## ReAl12 in Im-3, (001) facet, 11.2 Å thick film
PET-OMAD-S (machine-learned potential) results
surface energy: 1.22 J/m²

## TiNb2Ru3 in P-3m1, (11-20) facet, 4.4 Å thick film
SevenNet-l3i5 (machine-learned potential) results
surface energy: 1.69 J/m²